Simulation summary

PBEsol predicts that V substituting for Cu in Cu3AsS4 (space group P-43m) (1 in 12) has a DOS within ~0.4 eV of EF of 0.337 states/eV per atom.
LDA predicts that a neutral Ba vacancy in BaAu2GaSi (space group P4/nmm) (30-atom cell) has a DOS within ~0.4 eV of EF of 0.511 states/eV per atom.